DFT results

Task: estimate the HSE06 result for NbCo2Ti in Fm-3m (remark: without LO-TO splitting).
Answer: maximum zone-center phonon frequency (no LO-TO splitting) 259 cm-1